DFT results

| compound | symmetry | case | theory | result |
|---|---|---|---|---|
| magnesium aluminum germanide (MgAlGe) | P4/nmm | - | r2SCAN meta-GGA | total solar absorptance of a smooth, flat surface 33 %; plasmonic quality factor −ε_1/ε_2 at 633 nm 0.29; R at 633 nm 53 % |
| tungsten beryllium boride (W₃Be₂B₂) | Imm2 | - | r2SCAN meta-GGA | total solar absorptance of a smooth, flat surface 40 %; plasmonic quality factor −ε_1/ε_2 at 633 nm 0.00; R at 633 nm 52 %; 633 nm reflectivity contrast between light polarizations 5 points; middle principal plasma frequency normalised by the highest 0.83 |
| Pd4Al3Si | R3 | - | r2SCAN meta-GGA | total solar absorptance of a smooth, flat surface 47 %; plasmonic quality factor −ε_1/ε_2 at 633 nm 0.00; R at 633 nm 50 %; daylight transmittance at a film thickness of 10 nm 22 %; 633 nm reflectivity contrast between light polarizations 3 points |
| SrPd2Sb2 | P4/nmm | - | r2SCAN meta-GGA | total solar absorptance of a smooth, flat surface 39 %; plasmonic quality factor −ε_1/ε_2 at 633 nm 0.87; R at 633 nm 62 %; daylight transmittance at a film thickness of 10 nm 57 %; 633 nm reflectivity contrast between light polarizations 4 points |
| zirconium sulfide (Zr₂S) | Pnnm | - | r2SCAN+rVV10 | total solar absorptance of a smooth, flat surface 43 %; plasmonic quality factor −ε_1/ε_2 at 633 nm 0.00; R at 633 nm 55 %; daylight transmittance at a film thickness of 10 nm 22 %; 633 nm reflectivity contrast between light polarizations 5 points; middle principal plasma frequency normalised by the highest 0.66 |
| Au2InGa2 | P63/mmc | - | r2SCAN meta-GGA | total solar absorptance of a smooth, flat surface 27 %; plasmonic quality factor −ε_1/ε_2 at 250 nm 0.91; R at 250 nm 53 %; daylight transmittance at a film thickness of 10 nm 12 %; 250 nm reflectivity contrast between light polarizations 15 points |
| Y2AsTe | P63/mmc | - | r2SCAN meta-GGA | total solar absorptance of a smooth, flat surface 62 %; daylight transmittance at a film thickness of 200 nm 0.0 % |
| calcium palladium boride (Ca₃Pd₇B₂) | R-3m | - | r2SCAN meta-GGA | total solar absorptance of a smooth, flat surface 40 %; plasmonic quality factor −ε_1/ε_2 at 633 nm 0.22; R at 633 nm 58 %; daylight transmittance at a film thickness of 10 nm 28 % |
| Ni2AlSi3 | Pn-3m | - | r2SCAN meta-GGA | total solar absorptance of a smooth, flat surface 46 %; plasmonic quality factor −ε_1/ε_2 at 633 nm 0.00; R at 633 nm 39 %; daylight transmittance at a film thickness of 10 nm 30 %; 633 nm reflectivity contrast between light polarizations 0 points; avg. imaginary dielectric constant from band-to-band transitions (800–2500 nm) 10.9 |
| TiTeSe | P2/m | - | r2SCAN meta-GGA | total solar absorptance of a smooth, flat surface 59 %; daylight transmittance at a film thickness of 200 nm 0.0 % |
| thorium cadmium carbide (Th₃CdC) | Pm-3m | - | r2SCAN meta-GGA | total solar absorptance of a smooth, flat surface 39 %; plasmonic quality factor −ε_1/ε_2 at 450 nm 0.65; R at 450 nm 61 %; 450 nm reflectivity contrast between light polarizations 0 points |
| magnesium aluminum germanide (MgAl₂Ge₃) | P2/m | - | r2SCAN meta-GGA | total solar absorptance of a smooth, flat surface 14 %; plasmonic quality factor −ε_1/ε_2 at 300 nm 2.72; R at 300 nm 85 %; daylight transmittance at a film thickness of 10 nm 12 %; 300 nm reflectivity contrast between light polarizations 4 points |
| barium molybdenum nitride (Ba₃MoN₃) | P6₃/m | wavelength: 633, thickness: 10 | r2SCAN+rVV10 | total solar absorptance of a smooth, flat surface 75 %; daylight transmittance at a film thickness of 10 nm 60 %; width of the photon-energy interval showing hyperbolic behaviour 0.28 eV; 633 nm reflectivity contrast between light polarizations 2 points |
| SrPdIn₂ intermetallic | Cmcm | - | r2SCAN meta-GGA | total solar absorptance of a smooth, flat surface 40 %; plasmonic quality factor −ε_1/ε_2 at 532 nm 0.19; R at 532 nm 53 %; daylight transmittance at a film thickness of 10 nm 28 %; 532 nm reflectivity contrast between light polarizations 16 points |
| HfZrAsBr2 | P3m1 | - | r2SCAN+rVV10 | total solar absorptance of a smooth, flat surface 54 %; plasmonic quality factor −ε_1/ε_2 at 633 nm 0.00; R at 633 nm 30 % |
| LiCaCd | Cmcm | - | r2SCAN meta-GGA | total solar absorptance of a smooth, flat surface 23 %; plasmonic quality factor −ε_1/ε_2 at 633 nm 1.63; R at 633 nm 77 %; daylight transmittance at a film thickness of 10 nm 47 %; 633 nm reflectivity contrast between light polarizations 3 points; middle principal plasma frequency normalised by the highest 0.85 |
| magnesium iridium gallium boride (Mg₂Ir₅GaB₂) | P4/mbm | - | r2SCAN meta-GGA | total solar absorptance of a smooth, flat surface 47 %; plasmonic quality factor −ε_1/ε_2 at 300 nm 0.00; R at 300 nm 37 %; daylight transmittance at a film thickness of 10 nm 31 %; 300 nm reflectivity contrast between light polarizations 3 points; middle principal plasma frequency normalised by the highest 0.69 |
| tantalum cadmium carbide (Ta₂₂Cd₅C₂₂) | I4/mmm | - | r2SCAN meta-GGA | total solar absorptance of a smooth, flat surface 26 %; plasmonic quality factor −ε_1/ε_2 at 633 nm 1.26; R at 633 nm 74 %; 633 nm reflectivity contrast between light polarizations 9 points; middle principal plasma frequency normalised by the highest 1; daylight transmittance at a film thickness of 10 nm 36 % |
| Lu2Ni4SiP3 | P4mm | - | r2SCAN meta-GGA | total solar absorptance of a smooth, flat surface 48 %; plasmonic quality factor −ε_1/ε_2 at 532 nm 0.00; R at 532 nm 40 %; daylight transmittance at a film thickness of 10 nm 35 %; 532 nm reflectivity contrast between light polarizations 3 points |
| In2SbTe | R-3m | - | r2SCAN meta-GGA | total solar absorptance of a smooth, flat surface 41 %; plasmonic quality factor −ε_1/ε_2 at 250 nm 0.73; R at 250 nm 52 %; daylight transmittance at a film thickness of 10 nm 11 %; 250 nm reflectivity contrast between light polarizations 2 points |
| lutetium zinc silicide (LuZnSi) | P-6m2 | - | r2SCAN+rVV10 | total solar absorptance of a smooth, flat surface 51 %; plasmonic quality factor −ε_1/ε_2 at 633 nm 0.00; R at 633 nm 51 %; daylight transmittance at a film thickness of 10 nm 26 %; 633 nm reflectivity contrast between light polarizations 23 points |
| YPt₂ intermetallic | Fd-3m | - | r2SCAN meta-GGA | total solar absorptance of a smooth, flat surface 40 %; plasmonic quality factor −ε_1/ε_2 at 633 nm 0.00; R at 633 nm 59 %; daylight transmittance at a film thickness of 10 nm 12 %; 633 nm reflectivity contrast between light polarizations 0 points; middle principal plasma frequency normalised by the highest 1 |
| tantalum tungsten telluride (Ta₄WTe₂) | I4/mmm | - | r2SCAN+rVV10 | total solar absorptance of a smooth, flat surface 47 %; plasmonic quality factor −ε_1/ε_2 at 633 nm 0.00; R at 633 nm 53 %; 633 nm reflectivity contrast between light polarizations 9 points |
| calcium magnesium gallium boride (CaMgGa₆B₂) | P3m1 | - | r2SCAN meta-GGA | total solar absorptance of a smooth, flat surface 18 %; plasmonic quality factor −ε_1/ε_2 at 633 nm 1.02; R at 633 nm 82 %; daylight transmittance at a film thickness of 10 nm 12 %; 633 nm reflectivity contrast between light polarizations 11 points |
| orthorhombic BaNi₂P₄ | - | - | r2SCAN meta-GGA | total solar absorptance of a smooth, flat surface 55 %; plasmonic quality factor −ε_1/ε_2 at 633 nm 0.00; R at 633 nm 42 %; daylight transmittance at a film thickness of 10 nm 36 %; 633 nm reflectivity contrast between light polarizations 15 points |
| barium palladium arsenide (BaPd₂As₂) | P4/mmm | - | r2SCAN+rVV10 | total solar absorptance of a smooth, flat surface 52 %; plasmonic quality factor −ε_1/ε_2 at 800 nm 0.05 |
| AcTe₃S | P4/nmm | - | r2SCAN+rVV10 | total solar absorptance of a smooth, flat surface 37 %; plasmonic quality factor −ε_1/ε_2 at 633 nm 1.68; R at 633 nm 64 % |
| thorium palladium silicide (ThPd₂Si₂) | I4/mmm | - | r2SCAN meta-GGA | total solar absorptance of a smooth, flat surface 46 %; plasmonic quality factor −ε_1/ε_2 at 633 nm 0.00; R at 633 nm 49 %; daylight transmittance at a film thickness of 10 nm 27 %; 633 nm reflectivity contrast between light polarizations 3 points; avg. imaginary dielectric constant from band-to-band transitions (800–2500 nm) 21.8 |
| BaInSn₂ intermetallic | P4/mmm | - | r2SCAN meta-GGA | total solar absorptance of a smooth, flat surface 24 %; plasmonic quality factor −ε_1/ε_2 at 532 nm 1.06; R at 532 nm 73 %; daylight transmittance at a film thickness of 10 nm 23 %; 532 nm reflectivity contrast between light polarizations 10 points |
| ordered PtGa₀.₅Al₁.₅ | Immm | - | r2SCAN+rVV10 | total solar absorptance of a smooth, flat surface 38 %; average C_abs/V of a small sphere in water (λ = 400–700 nm) 23.3 μm² per μm³ |
| Sc₂Al intermetallic | P6₃/mmc | - | r2SCAN meta-GGA | total solar absorptance of a smooth, flat surface 47 %; plasmonic quality factor −ε_1/ε_2 at 633 nm 0.14; R at 633 nm 50 % |
| YBiTe6 | Amm2 | - | r2SCAN+rVV10 | total solar absorptance of a smooth, flat surface 39 %; plasmonic quality factor −ε_1/ε_2 at 1550 nm 2.09; R at 1550 nm 73 %; 1550 nm reflectivity contrast between light polarizations 58 points |